Simulation summary

H–Rb pair (neutral atoms, isolated), lowest electronic state found, unrestricted calculation by scalar-relativistic r²SCAN -> ⟨S²⟩(R = 2 Å) 0.00
As–Tl pair (neutral atoms, isolated), lowest electronic state found, unrestricted calculation by scalar-relativistic r²SCAN -> ⟨S²⟩(R = 0.8 Å) 0.00, ⟨S²⟩(R = 0.9 Å) 0.00, ⟨S²⟩(R = 1 Å) 0.00, ⟨S²⟩(R = 1.1 Å) 0.00, ⟨S²⟩(R = 1.2 Å) 0.00, ⟨S²⟩(R = 1.3 Å) 0.00